AgMgSb (F-43m); r²SCAN+SOC; electronic DOS in a window of about ±0.4 eV centered on the Fermi energy 0.124 states/eV per atom